Simulation summary

Within DFT-r2SCAN, the nickel-containing Σ = 3 (111)[1-10] symmetrical tilt (coherent twin) boundary in face-centred cubic Rh (GB solute coverage = 1.33 atoms nm⁻²) (remark: this method missed its lab check) is found to have a segregation energy at the most stable site, relative to the most stable site in bulk Rh (negative = bound) of -0.05 eV.